Calculated properties

- C15 ZrW₂: r2SCAN, from the optical spectrum free-carrier plasma frequency ωp 4.57 eV